First-principles data

compound; case; functional; remark; shortest bond from adsorbate W to surface Ti [Å]
W(CO)6 adsorbed on bare Ti(0001); coverage 0.84 per nm², intact; rev-vdW-DF2; the program warned about an electronic state; 2.72